At the r2SCAN+U level, triclinic NiGe2O5 (space group P-1, no. 2) shows a mass per unit volume of 5.64 g/cm^3 and a decomposition energy (negative if stable) of 47 meV per atom. At the r2SCAN+rVV10 level, monoclinic CaLuAgTe3 (space group P2_1/m, no. 11) shows a volume per atom of 28.9 Å^3/atom.